r2SCAN+U run on MgMnV4O12 (space group P1) finished: mean Bader basin volume (Mg) = 4.7 Å³, mean Bader basin volume (Mn) = 7.9 Å³, mean Bader basin volume (V) = 6.8 Å³, mean Bader basin volume (O) = 12.7 Å³